Calculated properties

1. orthorhombic ZnSb$_{2}$O$_{4}$ in Pbcm, No. 57: r²SCAN+rVV10 crystallographic density D$_{x}$ 5.65 g/cm^3, E$_{compound}$ − E$_{competing}$ phases 49 meV/atom, cohesive energy (E$_{coh}$) 4.11 eV/atom
2. KTl3F4 in P4/nmm: r²SCAN+rVV10 modulus of elasticity in shear 6 GPa, Young's modulus 16 GPa